amorphous SiO2 with 4.1 OH per nm², HfCl4 adsorbed on a full inhibitor layer of (dimethylamino)trimethylsilane (bound by SiMe3(NMe2) + H* → SiC3H9* + C2H7N; 2.8 per nm²), 1.45 nm² cell, gas at 10 Pa / transition-state theory on ωB97M-V//r2SCAN+rVV10 (remark: not checked against measurements; one patch of a glass that a learned potential made; the slab has a lower form; with estimated vibrations) / log10 of the equilibrium site occupancy (fraction of sites) by the intact molecule at 250 °C, neglecting reactions -7.5
free-standing (111) slab of polar orthorhombic (Pca21) Hf0.5Zr0.5O2 with 5 cation layers, polar axis c, Hf and Zr in alternate planes, with 4 H2O taken up on each face per 45 Å² cell / one-shot HSE06 on r2SCAN+rVV10 orbitals and geometries (remark: not checked against measurements; includes the effect of the field from its faces' net charge) / slab energy in excess of the bulk crystal and free H2O at 0 K, divided by the total area of both surfaces -0.104 J m-2 / ΔE vs. bulk m-phase (P21/c) and free H2O at 0 K 36.8 meV per cation
a-In–Ga–Zn–O with cation ratio In:Ga:Zn = 1:3:6, O atom (bonded to 1 In, 1 Ga and 2 Zn; 3.83 Å from the defect) at an O vacancy (charge 0; the missing O was bonded to 1 In, 2 Ga and 1 Zn; nearest metals Ga at 1.7 Å, Ga at 1.7 Å, Zn at 1.8 Å, In at 2.7 Å and Ga at 3.2 Å) / LAK on r2SCAN geometries (remark: such values missed their lab check; a learned potential made the glass) / C_Q(¹⁷O) -3.14 MHz
molybdenum monophosphide in P-6m2, suspended (0001)-oriented film, 1.75 nm in thickness,, 11 atomic layers, both faces P-terminated / RPBE on rescaled r2SCAN geometries (remark: this method missed its lab check on elements' work functions) / work function 5.42 eV